Simulation summary

SrBi2O6 (P63/mcm) | r²SCAN | lattice parameter along the a axis: 5.547 Å | lattice parameter c: 10.95 Å
Ru3Co3Cu2 (Pmm2, #25) | GGA-PBEsol | lattice parameter along the a axis: 4.147 Å | length of lattice vector b: 5.110 Å | lattice parameter c: 4.473 Å | theoretical density: 10.63 g/cc | average nearest-neighbor distance: 2.500 Å | mean interatomic distance between copper and its 12 nearest neighbouring atoms: 2.559 Å
tetragonal lead(II) titanate, Si_{Pb}, site fraction 1/8 | r²SCAN | lattice parameter along the a axis: 3.802 Å | lattice parameter c: 4.624 Å | atomic volume change ΔΩ/Ω0: 0.923 %
ordered In0.5Ga0.5Se0.75Te0.25 (P3m1, #156) | r2SCAN+D3(BJ) | lattice parameter along the a axis: 3.969 Å | lattice parameter c: 33.35 Å
Ag2Cu (P-3m1, #164), Li_{Ag} (site 1 of 3), site fraction 1/24 | r²SCAN | lattice parameter along the a axis: 2.824 Å | lattice parameter c: 20.05 Å | average nearest-neighbor distance at the 12-coordinate dopant site: 2.854 Å | atomic volume change ΔΩ/Ω0: -0.572 %
Co2Ni2Cu (P-3m1, #164) | GGA-PBEsol | lattice parameter along the a axis: 2.465 Å | lattice parameter c: 10.02 Å | theoretical density: 9.409 g/cc | average nearest-neighbor distance: 2.432 Å | mean interatomic distance between cobalt and its 12 nearest neighbouring atoms: 2.444 Å
CsPbTlBr6 (P312) | r²SCAN | lattice parameter along the a axis: 7.583 Å | lattice parameter c: 7.919 Å | theoretical density: 4.312 g/cc | average nearest-neighbor distance: 2.905 Å | closest atom–atom distance: 2.780 Å
Mn3Cu4Ge2, film, in (10-10) orientation,, film thickness ~12 Å, plane indexed on the ordered lattice | GGA-PBEsol | lattice parameter along the a axis: 2.710 Å | length of lattice vector b: 6.902 Å | average nearest-neighbor distance: 2.458 Å | vertical distance between the top and bottom atoms: 10.13 Å
CuInBrI3 (P1) | HSE | lattice parameter along the a axis: 6.466 Å | length of lattice vector b: 6.647 Å | lattice parameter c: 7.342 Å
cesium tetrachloroplatinate(II) (P4/mmm, #123) | r²SCAN | lattice parameter along the a axis: 7.423 Å | lattice parameter c: 4.745 Å
Mn3Co4Si (I4/mmm, #139) | GGA-PBEsol | lattice parameter along the a axis: 3.952 Å | lattice parameter c: 11.20 Å
Nb6IrSn (Pm-3), As substituting for Sn, 1 in 4 | r²SCAN | lattice parameter along the a axis: 5.199 Å | average nearest-neighbor distance at the 12-coordinate dopant site: 2.855 Å | atomic volume change ΔΩ/Ω0: -1.134 %
Ag7Cu3 (P4/mmm, #123) | r²SCAN | lattice parameter along the a axis: 2.880 Å | lattice parameter c: 18.73 Å | theoretical density: 10.10 g/cc | average nearest-neighbor distance: 2.715 Å | closest atom–atom distance: 2.458 Å
Ge2Sb4S3Te5 (Cm), Al substituting for Ge (site 2 of 2), 1 in 6 | r2SCAN+rVV10 | lattice parameter along the a axis: 7.192 Å | length of lattice vector b: 4.133 Å | lattice parameter c: 26.53 Å | average nearest-neighbor distance at the 6-coordinate dopant site: 2.661 Å | atomic volume change ΔΩ/Ω0: 0.223 %
MgZr2N3 (Pnma, #62) | r²SCAN | lattice parameter along the a axis: 6.398 Å | length of lattice vector b: 4.531 Å | lattice parameter c: 9.581 Å
Pd2GeO6 (C2/m, #12) | r2SCAN+D3(BJ) | lattice parameter along the a axis: 12.29 Å | length of lattice vector b: 2.971 Å | lattice parameter c: 5.593 Å | theoretical density: 6.254 g/cc | average nearest-neighbor distance: 1.951 Å | lattice angle β of the conventional cell: 97.15 degrees
Zr5RuCo4 (P4/mmm, #123) | r²SCAN | lattice parameter along the a axis: 3.221 Å | lattice parameter c: 16.10 Å | theoretical density: 7.885 g/cc | average nearest-neighbor distance: 2.785 Å | closest atom–atom distance: 2.781 Å
SnW2MoS8 (Pmm2, #25) | r2SCAN+D3(BJ) | lattice parameter along the a axis: 3.249 Å | length of lattice vector b: 12.22 Å | lattice parameter c: 5.821 Å
ordered In0.5Al0.5As0.5Sb0.5 (P3m1, #156), Mg_{In} (next to 1 As and 3 Sb), site fraction 1/8 | r²SCAN | lattice parameter along the a axis: 4.286 Å | lattice parameter c: 14.36 Å | average nearest-neighbor distance at the 4-coordinate dopant site: 2.694 Å | atomic volume change ΔΩ/Ω0: -0.891 %
Rh4InSe8 (F-43m, #216) | r²SCAN | lattice parameter along the a axis: 10.60 Å | theoretical density: 6.454 g/cc | average nearest-neighbor distance: 2.496 Å | closest atom–atom distance: 2.459 Å
Ag2ClBr (Fmm2) | HSE | lattice parameter along the a axis: 11.77 Å | length of lattice vector b: 12.42 Å | lattice parameter c: 7.191 Å | theoretical density: 4.184 g/cc | average nearest-neighbor distance: 2.630 Å | closest atom–atom distance: 2.586 Å
Ti3Ru4Al (Pmmm, #47) | r²SCAN | lattice parameter along the a axis: 3.056 Å | length of lattice vector b: 4.295 Å | lattice parameter c: 8.606 Å
cadmium dichloride (R-3m, #166) | r2SCAN+D3(BJ) | lattice parameter along the a axis: 3.842 Å | lattice parameter c: 17.37 Å | theoretical density: 4.112 g/cc | average nearest-neighbor distance: 2.642 Å | average interlayer spacing: 5.791 Å [measured: a = 3.854, c = 17.46 Å (hexagonal), density = 4.047 g/cm³ (298 K, specific gravity)]
EuHg (Pm-3m, #221) | GGA-PBEsol | lattice parameter along the a axis: 3.797 Å | theoretical density: 10.70 g/cc | average nearest-neighbor distance: 3.288 Å | closest atom–atom distance: 3.288 Å [measured: a = 3.88 Å (CsCl type, 298 K)]